At the r2SCAN meta-GGA level, an O atom (bonded to 1 In, 1 Ga and 1 Zn; 3.43 Å from the defect) at an O vacancy (charge 0; the missing O was bonded to 2 In and 1 Ga; nearest metals In at 1.9 Å, In at 1.9 Å, Ga at 3.0 Å, In at 3.1 Å and Ga at 3.5 Å) in a-InGaZnO4 (remark: such values missed their lab check; a learned potential made the glass) shows a quadrupole coupling C_Q of ¹⁷O of -4.88 MHz and a field-gradient asymmetry η of 0.79.